r2SCAN+rVV10 gives the band of the twist of CH2 bonded to C and N (mixed with the wag of CH2 bonded to C and N; one mode per cell) at the reacting site after the step (O)2Hf(NEtMe)2* + H2O → (O)2Hf(NEtMe)(OH)* + HNEtMe (earlier: Hf(NEtMe)4 binds at O-H and loses NEtMe as HNEtMe, then the grafted group loses NEtMe as HNEtMe to another O-H) on amorphous SiO2 with 4.1 OH per nm² (1.5 nm² cell) (remark: one small patch, and a learned potential made the glass; the product may have lower forms) a share of the named motion in the band of 53 %.

r2SCAN+rVV10 predicts that the band of the bend of CH bonded to two C and Ru (mixed with the C-C stretch of CH bonded to two C and Ru; the 2nd highest in wavenumber of 7 such; 2 modes per cell) at the reacting site after the step RuCp2 → Ru(C5H5)* + C5H5* on clean (0001) surface of ruthenium (in-plane cell area of 1.0 nm²) (remark: the product may have lower forms) has a share of the named motion in the band of 51 %.

r2SCAN+rVV10 gives the band of the up-and-down vibration of H bonded to three Mo (mixed with the in-plane vibration of H bonded to three Mo; one mode per cell) at the reacting site after the step N2H4 → NHNH2* + H* (N2H4 dissociates at a bond to H) on Mo(110) covered by half a monolayer of O in 3-fold hollow sites with (2×1) periodicity (in-plane cell area of 1.1 nm²) (remark: the product may have lower forms) a share of the named motion in the band of 55 %.

r2SCAN+rVV10 predicts that the band of the antisymmetric Hf-O stretch of O bonded to three Hf (the 3rd highest in wavenumber of 3 such; one mode per cell) at the reacting site after the step O-H* + O-HfCl3* → (O)2HfCl2* + HCl (earlier: HfCl4 binds at O-H and loses Cl as HCl; one surface proton had also moved) on hydroxylated monoclinic HfO2(001), with 7.6 bridging OH per nm² (1.1 nm² cell) (remark: the product may have lower forms; less sure, as it couples to atoms that were held) has a share of the named motion in the band of 76 %.